ILiOPb (010) surface in C2/m, #12, 8.1 Å film | r2SCAN+rVV10 (remark: doubtful: it includes the strain energy of another functional's geometry) | surface energy σ: 0.3 J/m2